Simulation summary

The band of the bend of OH bonded to Si (mixed with the rock of CH3 bonded to C; rock of CH2 bonded to C and N; the higher in wavenumber of 2 such; 2 modes per cell) at the reacting site after the step O-H* + SiMe3(NEt2) → O-SiMe2(NEt2)* + CH4 on a-SiO2 (4.1 OH/nm²) (in-plane cell area of 1.5 nm²) was studied in r²SCAN+rVV10 (remark: such values missed their lab check in r2SCAN+rVV10; one small patch, and a learned potential made the glass; the product may have lower forms), where its intensity-weighted average harmonic wavenumber equals 1219 cm⁻¹. Within transition-state theory on r²SCAN+rVV10, the reaction Si-O + HCl → Si-Cl + H-O of one molecule with one Si-O bond in vitreous HfSiO4 (for cleavage of one typical Si–O bond of length 1.65 Å, Si center bound to 4 O, departing O bound to 1 Si and 2 Hf, angles at O of 125° and 137° to the bond) (remark: not checked against measurements; a learned potential made the glass; the search is unsure in glasses with a metal; the highest of 2 saddles; rough, as the saddle's unstable mode wasn't resolved; leaves out any barrier to the bond's final parting; no tunnelling or back reaction) is found to have a log₁₀ of the elementary-step rate constant in s⁻¹ once the molecule has reached the bond, at 400 °C of -0.7, a log₁₀ of the pseudo-first-order rate constant per bond in s⁻¹, in equilibrium with gas at 1 bar and 400 °C of -16.2, a log₁₀ of the elementary-step rate constant in s⁻¹ once the molecule has reached the bond, at 900 °C of 4.9 and a log₁₀ of the pseudo-first-order rate constant per bond in s⁻¹, in equilibrium with gas at 1 bar and 900 °C of -7.2. the reaction MoO(PhEt)* → Mo(PhEt)* + O* on Mo(321) precovered with 13.2 O per nm² (1.67 nm² cell, PhEt: ethylbenzene) was studied in RPBE//rev-vdW-DF2 (remark: the layer has a lower arrangement that the search missed; the barrier may be too high, as the path starts above the reactants' lowest state; the clean surface was searched harder than the layer; it binds differently on the clean surface), where its change in transition-state energy from the clean surface, with both energies relative to the gas equals 1.99 eV. An O atom (bonded to 1 In and 2 Ga; 2.94 Å from the defect) at an O vacancy holding one H (charge -1; as H on metal; the missing O was bonded to 2 In and 1 Ga; nearest metals In at 1.6 Å, Ga at 1.8 Å, In at 2.5 Å, Ga at 3.1 Å and Ga at 3.3 Å) in amorphous In-Ga-O with In:Ga = 1:2 was studied in HSE06 on r²SCAN geometries (remark: such values missed their lab check; a learned potential made the glass; metals trap two of the electrons, and in HSE06 such forms are almost never as stable as charge +1), where its C_Q (e²qQ/h) of ¹⁷O equals 5.84 MHz. gaseous Ni(OH)(iPr-amd) (name: (N,N'-diisopropylacetamidinato)(hydroxo)nickel) was studied in binary-encounter-Bethe (BEB) theory on Hartree-Fock orbitals with an ωB97M-V threshold (remark: not checked against measurements), where its total electron-impact ionization cross section at 8 eV equals 0.0802 Å², its total electron-impact ionization cross section at 10 eV equals 0.478 Å², its total electron-impact ionization cross section at 12 eV equals 0.940 Å², its total electron-impact ionization cross section at 15 eV equals 2.84 Å², its total electron-impact ionization cross section at 20 eV equals 8.22 Å² and its total electron-impact ionization cross section at 30 eV equals 16.9 Å². hafnium diffusion along the (10-11)[1-210] symmetric tilt grain boundary in hexagonal close-packed ruthenium was studied in RPBE (remark: the same calculation in r2SCAN missed its lab check), where its energy penalty for substitutional occupancy by Hf relative to its most stable state there equals 0.00 eV and its E(Hf_Ru + V_Ru pair) − E(most stable Hf state there) equals 1.58 eV. gaseous SePhCl⁻ (doublet, anion of: chloro(phenyl)selenium) was studied in ωB97X-D3(BJ), where its zero point energy (ZPE) equals 2.489 eV. The etch step *TaBr2 + *Br → TaBr3(g) (the Ta is an adatom, and takes Br from the terrace) on Ta(110) with a terrace Br coverage of 3.3 nm⁻² (surface area of 1.23 nm² per cell) was studied in r²SCAN+rVV10 (remark: not checked against measurements; other bonds change too), where its energy barrier equals 0.87 eV and its reverse activation barrier relative to an intermediate equals 0.42 eV. An F atom (in ClF2; bonded to Cl; F-Cl 1.71 Å) of reacted ClF3 (split into ClF2 (on O) and F (on Hf)) on fluorinated monoclinic HfO2(001) surface with 7.6 bridging F atoms per nm² (surface concentration Γ = 0.95 nm⁻²) was studied in PBEsol ΔSCF on r²SCAN+rVV10 geometries (remark: not checked against measurements; one of several forms of this termination; the surface is metastable, as it has a lower form; other products may be lower), where its F 1s core-level shift vs. the mean of the 3 F atoms bonded to Cl in gas-phase ClF3 equals -2.75 eV. The recoil ejection of MoCl5 from the surface of monolayer of MoS2, then modified (added Cl: 8.6 per nm²) (kick along the outward normal to the group MoCl5 as a whole, which has 1 Mo-S bond to the surface and whose Mo lies 1.66 Å below the highest atom, 1.40 nm² cell at 0 K) was studied in r²SCAN molecular dynamics (remark: not checked against measurements), where its estimated asymptotic outward kinetic energy of MoCl5 for an initial recoil energy of 1.24 eV equals 0.10 eV, its estimated asymptotic outward kinetic energy of MoCl5 for an initial recoil energy of 1.275 eV equals 0.09 eV, its estimated asymptotic outward kinetic energy of MoCl5 for an initial recoil energy of 1.686 eV equals 0.39 eV and its estimated asymptotic outward kinetic energy of MoCl5 for an initial recoil energy of 2.81 eV equals 1.37 eV. A Cl–C defect pair (Cl_{i}–C_{Si}) in c-Si (net magnetization 0 μB (q = +1), 1 μB (q = 0)) was studied in HISS (remark: such values missed their lab check), where its vertical photoionisation energy for electron release from charge state 0 equals 0.49 eV and its vertical emission energy for radiative hole capture at charge state 0 equals 0.94 eV. Within RPBE on rescaled r²SCAN geometries, Br trapped at a vacancy of Mo in MoN (Pnma) (Br next to 5 Mo and 6 N, host N displaced off the lattice sites, including the vacancy's formation, Br taken from HBr with release of H2, removed Mo referred to the pure element) (remark: not checked against measurements; the defect's cell may have distorted, which slightly raises its energy; the small cell strains the trapped impurity, raising its energy) is found to have an E_sol (no ZPE) of 6.86 eV and a ZPE-corrected solution energy (ZPE from r2SCAN) of 6.87 eV.